Crystal	System	Functional	Remark	Result
amorphous In-Ga-Zn-O (In:Ga:Zn = 3:2:1)	O atom (bonded to 1 In and 2 Ga at 1.83 to 2.27 Å), defect-free, melt-quenched sample 4	r2SCAN with semicore states	such values missed their lab check; a learned potential made the glass	C_Q(¹⁷O) -5.62 MHz
a-Ga-Zn-O (cation ratio Ga:Zn = 1:2)	O atom (bonded to 1 Ga and 3 Zn at 1.87 to 2.45 Å), defect-free, melt-quenched sample 5	r2SCAN with semicore states	such values missed their lab check; a learned potential made the glass	C_Q(¹⁷O) 2.96 MHz
a-In-Ga-O (cation ratio In:Ga = 3:1)	O atom (bonded to 3 In and 1 Ga; 3.86 Å from the defect) at an O vacancy (charge +2; the missing O was bonded to 2 In and 1 Ga; nearest metals Ga at 2.0 Å, In at 2.5 Å, In at 3.0 Å, In at 3.2 Å and Ga at 3.4 Å)	DFT-r2SCAN	such values missed their lab check; a learned potential made the glass; includes a lasting rearrangement of the glass	C_Q(¹⁷O) 2.68 MHz; electric-field-gradient (EFG) asymmetry η 0.84
amorphous In-Ga-Zn-O (In:Ga:Zn = 2:1:3)	O atom (bonded to 1 Ga and 3 Zn at 1.86 to 2.16 Å), defect-free, melt-quenched sample 6	r2SCAN with semicore states	such values missed their lab check; a learned potential made the glass; the sign means little, as η is near 1	C_Q(¹⁷O) 3.52 MHz
a-In-Zn-O (cation ratio In:Zn = 1:2)	O atom (bonded to 1 In and 3 Zn; 3.66 Å from the defect) at an O vacancy (charge +2; the missing O was bonded to 2 In and 2 Zn; nearest metals In at 2.4 Å, Zn at 2.5 Å, Zn at 2.7 Å, In at 2.8 Å and Zn at 2.9 Å)	HSE06 on r2SCAN geometries	such values missed their lab check; a learned potential made the glass; includes a lasting rearrangement of the glass; the sign means little, as η is near 1	C_Q(¹⁷O) 2.79 MHz
a-In-Zn-O (cation ratio In:Zn = 2:1)	O atom (bonded to 2 In and 2 Zn; 3.58 Å from the defect) at an O vacancy (charge +2; the missing O was bonded to 4 In; nearest metals In at 2.4 Å, In at 2.4 Å, In at 2.7 Å, In at 2.9 Å and Zn at 3.6 Å)	LAK on r2SCAN geometries	such values missed their lab check; a learned potential made the glass	C_Q(¹⁷O) 1.98 MHz
amorphous In-Ga-Zn-O (In:Ga:Zn = 1:2:1)	O atom (bonded to 2 Ga and 1 Zn; 3.86 Å from the defect) at an O vacancy holding one H (charge -1; as H on metal; the missing O was bonded to 1 In and 2 Zn; nearest metals Zn at 1.7 Å, Zn at 1.9 Å, In at 2.3 Å, Ga at 3.3 Å and Ga at 3.7 Å)	LAK on r2SCAN geometries	such values missed their lab check; a learned potential made the glass; metals trap two of the electrons, and in HSE06 such forms are almost never as stable as charge +1	C_Q(¹⁷O) 5.21 MHz
a-Ga-Zn-O (cation ratio Ga:Zn = 5:1)	O atom (bonded to 3 Ga at 1.86 to 1.92 Å), defect-free, melt-quenched sample 7	r2SCAN with semicore states	such values missed their lab check; a learned potential made the glass	C_Q(¹⁷O) 5.09 MHz
a-Ga-Zn-O (cation ratio Ga:Zn = 2:1)	O atom (bonded to 2 Ga and 1 Zn at 1.82 to 2.05 Å), defect-free, melt-quenched sample 8	LAK on r2SCAN geometries	such values missed their lab check; a learned potential made the glass; the sign means little, as η is near 1	C_Q(¹⁷O) 4.46 MHz
a-In-Zn-O (cation ratio In:Zn = 1:5)	O atom (bonded to 1 In and 3 Zn at 1.93 to 2.15 Å), defect-free, melt-quenched sample 5	r2SCAN with semicore states	such values missed their lab check; a learned potential made the glass	C_Q(¹⁷O) -2.44 MHz
amorphous In-Ga oxide (In:Ga = 1:5)	O atom (bonded to 1 In and 2 Ga; 2.38 Å from the defect) at interstitial H (charge -1; as H on metal; nearest metals Ga at 1.5 Å, In at 2.5 Å, Ga at 2.8 Å, Ga at 2.9 Å and Ga at 3.2 Å)	HSE06 on r2SCAN geometries	such values missed their lab check; a learned potential made the glass; usually not the lowest form at this charge	C_Q(¹⁷O) -5.20 MHz
amorphous Ga-Zn oxide (Ga:Zn = 1:1)	O atom (bonded to 1 Ga and 3 Zn; 3.65 Å from the defect) at an O vacancy with one H 2.2 Å away (charge -1; as H on metal; the missing O was bonded to 1 Ga and 3 Zn; the metals nearest to the vacant site are Zn at 1.5 Å, Zn at 1.9 Å, Zn at 2.1 Å, Ga at 2.3 Å and Ga at 3.4 Å)	DFT-r2SCAN	such values missed their lab check; a learned potential made the glass; the structure isn't a minimum in HSE06; metals trap two of the electrons	C_Q(¹⁷O) 3.06 MHz; electric-field-gradient (EFG) asymmetry η 0.86
amorphous In-Ga-Zn-O (In:Ga:Zn = 10:1:1)	O atom (bonded to 2 In and 1 Ga; 2.65 Å from the defect) at an O vacancy (charge +2; the missing O was bonded to 4 In; nearest metals In at 2.1 Å, In at 2.2 Å, In at 2.5 Å, In at 2.6 Å and Zn at 3.4 Å)	HSE06 on r2SCAN geometries	such values missed their lab check; a learned potential made the glass	C_Q(¹⁷O) 6.29 MHz
amorphous In-Ga-Zn-O (In:Ga:Zn = 1:4:1)	O atom (bonded to 2 In and 2 Ga; 3.36 Å from the defect) at an O vacancy (charge +2; the missing O was bonded to 3 In and 1 Ga; nearest metals In at 2.4 Å, In at 2.5 Å, In at 2.5 Å, Ga at 2.5 Å and Ga at 3.2 Å)	HSE06 on r2SCAN geometries	such values missed their lab check; a learned potential made the glass; includes a lasting rearrangement of the glass	C_Q(¹⁷O) -2.65 MHz
a-Ga2O3	O atom (bonded to 3 Ga; 3.08 Å from the defect) at interstitial H (charge -1; as a hydroxyl; nearest metals Ga at 2.3 Å, Ga at 2.3 Å, Ga at 2.4 Å, Ga at 2.5 Å and Ga at 2.9 Å)	LAK on r2SCAN geometries	such values missed their lab check; a learned potential made the glass; metals trap two of the electrons; includes a lasting rearrangement of the glass	C_Q(¹⁷O) 5.32 MHz
amorphous In-Ga oxide (In:Ga = 1:2)	O atom (bonded to 3 In at 2.03 to 2.20 Å), defect-free, quenched sample 7	r2SCAN with semicore states	such values missed their lab check; a learned potential made the glass	C_Q(¹⁷O) 5.61 MHz
amorphous In-Ga-Zn-O (In:Ga:Zn = 3:1:1)	O atom (bonded to 3 In; to 4 In without the defect; 1.90 Å from the defect) at interstitial H (charge -1; as a hydroxyl; nearest metals In at 2.4 Å, In at 2.7 Å, In at 2.7 Å, In at 3.0 Å and Ga at 3.2 Å)	LAK on r2SCAN geometries	such values missed their lab check; a learned potential made the glass; the structure isn't a minimum in HSE06; it may ionize in a larger cell; metals trap two of the electrons, and in HSE06 such forms are almost never as stable as charge +1	C_Q(¹⁷O) -1.33 MHz
amorphous In-Ga-Zn-O (In:Ga:Zn = 2:3:1)	O atom (bonded to 2 In, 1 Ga and 1 Zn at 1.83 to 2.22 Å), defect-free, melt-quenched sample 8	r2SCAN with semicore states	such values missed their lab check; a learned potential made the glass; the sign means little, as η is near 1	C_Q(¹⁷O) 2.40 MHz
a-In-Ga-O (cation ratio In:Ga = 2:1)	O atom (bonded to 3 In and 1 Ga; 2.79 Å from the defect) at an O vacancy holding two H (charge 0; as two H on metals; the missing O was bonded to 2 In and 1 Ga; nearest metals Ga at 1.9 Å, In at 2.0 Å, In at 2.1 Å, In at 3.4 Å and In at 3.8 Å)	LAK on r2SCAN geometries	such values missed their lab check; a learned potential made the glass; the structure isn't a minimum in HSE06; includes a lasting rearrangement of the glass; the sign means little, as η is near 1	C_Q(¹⁷O) -2.63 MHz
a-In-Zn-O (cation ratio In:Zn = 1:1)	O atom (bonded to 1 In and 3 Zn at 2.00 to 2.20 Å), defect-free, melt-quenched sample 5	r2SCAN with semicore states	such values missed their lab check; a learned potential made the glass	C_Q(¹⁷O) -3.11 MHz
amorphous In-Zn oxide (In:Zn = 5:1)	O atom (bonded to 3 In and 1 Zn at 2.01 to 2.28 Å), defect-free, quenched sample 6	LAK on r2SCAN geometries	such values missed their lab check; a learned potential made the glass	C_Q(¹⁷O) -1.57 MHz
a-In-Zn-O (cation ratio In:Zn = 1:3)	O atom (bonded to 1 In and 3 Zn; 2.64 Å from the defect) at an O vacancy holding two H (charge +2; as one H on metal and a hydroxyl; the missing O was bonded to 1 In and 3 Zn; nearest metals In at 1.9 Å, Zn at 2.2 Å, Zn at 2.2 Å, Zn at 2.3 Å and In at 3.3 Å)	LAK on r2SCAN geometries	such values missed their lab check; a learned potential made the glass	C_Q(¹⁷O) -1.66 MHz
amorphous In-Ga-Zn-O (In:Ga:Zn = 1:1:2)	O atom (bonded to 1 In, 1 Ga and 2 Zn; 3.40 Å from the defect) at interstitial H (charge -1; as a hydroxyl; nearest metals Zn at 2.5 Å, Zn at 2.6 Å, Ga at 2.7 Å, In at 2.9 Å and Zn at 3.0 Å)	DFT-r2SCAN	such values missed their lab check; a learned potential made the glass; metals trap two of the electrons, and in HSE06 such forms are almost never as stable as charge +1; includes a lasting rearrangement of the glass	C_Q(¹⁷O) 1.93 MHz; electric-field-gradient (EFG) asymmetry η 0.06
amorphous In-Ga-Zn-O (In:Ga:Zn = 2:1:2)	O atom (bonded to 2 In and 1 Zn; to 2 In, 1 Ga and 1 Zn without the defect; 2.26 Å from the defect) at an O vacancy (charge +2; the missing O was bonded to 3 In; nearest metals In at 2.3 Å, In at 2.4 Å, In at 2.5 Å, Zn at 3.2 Å and In at 3.4 Å)	HSE06 on r2SCAN geometries	such values missed their lab check; a learned potential made the glass; includes a lasting rearrangement of the glass	C_Q(¹⁷O) 5.93 MHz